## YMnFeSi2 (space group F222, #22), P = 3 GPa
DFT-PBEsol results
volume: 14.5 Å³ per atom

## C28H14Cl2N4 (space group P-1, #2), ε_biax = +0.75% in the (001) plane
r2SCAN+D3(BJ) results
energy relative to the unstrained cell: 0.064 meV/atom
mean in-plane stress, positive in tension: 0.142 GPa

## AgHgInTe3 (space group Cc, #9)
PET-OMat-S (machine-learned potential) results
volume: 35.8 Å³ per atom

## Pd3Pt2Fe3 (space group R-3m)
MACE-MPA-0 (machine-learned potential) results
remark: not the ground state
elastic constant C11: 267.6 GPa
elastic constant C12: 170.9 GPa
elastic constant C13: 115.1 GPa
elastic constant C33: 282.2 GPa
elastic constant C44: 23.51 GPa